When the C-N pair (interstitial C and interstitial N) in Cu (Fm-3m) (108-site supercell) is calculated with PBEsol on rescaled r²SCAN geometries (remark: not checked against measurements; may not be converged with the k-mesh; only an order of magnitude, with no vibrational entropy), the log₁₀ K<sub>eq</sub> for the pairing reaction X + Y ⇌ XY at 100 °C (dilute limit, concentrations normalized per host atom) is 2.5 and the log₁₀ K<sub>eq</sub> for the pairing reaction X + Y ⇌ XY at 400 °C (dilute limit, concentrations normalized per host atom) is 1.9.